DFT results

At the r²SCAN level, a Zn atom (neighbours O at 1.90, 1.97 and 1.99 Å; H at 1.66 Å; nearest metal Zn at 2.63 Å; 1.66 Å from the defect) at an O vacancy holding one H (charge +1; as H on metal; the missing O was bonded to 2 In and 2 Zn; nearest metals Zn at 1.8 Å, In at 2.2 Å, In at 2.2 Å, Zn at 2.9 Å and Zn at 3.5 Å) in amorphous multicomponent oxide with In, Ga and Zn cations in a mole ratio of 5:1:3 (remark: such values missed their lab check; a learned potential made the glass) shows a ⁶⁷Zn quadrupolar coupling constant C_Q of -16.4 MHz and a quadrupolar asymmetry parameter ηQ of 0.26.

At the LAK on r2SCAN geometries level, a Zn atom (bonded to 3 O; to 5 O without the defect; 3.62 Å from the defect) at an O vacancy holding two H (charge +2; as one H on metal and a hydroxyl; the missing O was bonded to 2 Ga and 1 Zn; nearest metals Ga at 1.7 Å, Zn at 2.0 Å, Ga at 2.9 Å, Zn at 3.0 Å and Ga at 3.3 Å) in Ga-Zn-O in the amorphous phase (Ga:Zn at. ratio 1:5) (remark: such values missed their lab check; a learned potential made the glass; the sign means little, as η is near 1) shows a ⁶⁷Zn quadrupolar coupling constant C_Q of -45.9 MHz.